oxygen vacancy near the a-Al$_{2}$O$_{3}$/a-InGaZn$_{4}$O$_{7}$ interface, a-InGaZn$_{4}$O$_{7}$ side, 3.7 Å from interface 1, local coordination 1 In + 3 Zn
functional: TASK
remark: one site in one model; a metastable level in HSE06; the glass itself may hold the carrier; the same calculation in HSE06 missed its lab check
(+1/0) charge transition level above the a-InGaZn$_{4}$O$_{7}$ VBM: 0.91 eV